First-principles data

Formula; Space group; Method; Remark; Result
dititanium nitride; P-3m1, trigonal; DFT (r2SCAN); -; net magnetic moment μ 0.1 μB/atom
La5Bi2O12; C2/m; DFT (r2SCAN); -; "reflectance at 450 nm 16 %; reflectance at 550 nm 15 %; reflectance at 633 nm 14 %; reflectance at 650 nm 13 %"
F8Ge2Hf; C2/m, monoclinic; r2SCAN+rVV10; elastically unstable; "elastic modulus c44 1.2 GPa; elastic modulus c55 12.6 GPa; elastic modulus c66 2.3 GPa; elastic modulus c15 0.8 GPa; elastic modulus c25 5.4 GPa; elastic modulus c35 1.0 GPa"
BaInSr3; P2_1/c, monoclinic; DFT (r2SCAN); -; "electric field gradient Vzz at Ba -2.83 ×10²¹ V/m²; EFG asymmetry parameter η at the Ba site 0.77; magnitude of the Ba quadrupole coupling constant 16.1 MHz; highest-frequency Ba NQR line 8.81 MHz; electric field gradient Vzz at In 3.14 ×10²¹ V/m²; EFG asymmetry parameter η at the In site 0.51"
Ga3N3OZn; P1, triclinic; DFT (r2SCAN); -; "first-order pressure coefficient of the electronic gap 15.6 meV/GPa; theoretical hydrostatic deformation potential of the gap (dE_g/dlnV) -2.74 eV; theoretical volume deformation potential of the minimum direct band gap -2.74 eV; bulk modulus B 175 GPa"
NiV2; Fmmm, orthorhombic; DFT (r2SCAN); -; net magnetic moment μ 0.0 μB/atom
MnNbS8Tl6; P-43m, cubic; r2SCAN+rVV10; -; theoretical band gap with SOC 0.06 eV
Ge4NiSr2Zn3; P-4m2, tetragonal; DFT (r2SCAN); -; "occupation n_3d per Ni atom 9.0; normalized first moment of the occupied Ni 3d projected density of states about EF -1.54 eV; occupation n_3d per Zn atom 9.9; normalized first moment of the occupied Zn 3d projected density of states about EF -7.71 eV; occupation n_4s per Ge atom 1.7; normalized first moment of the occupied Ge 4s projected density of states about EF -8.54 eV"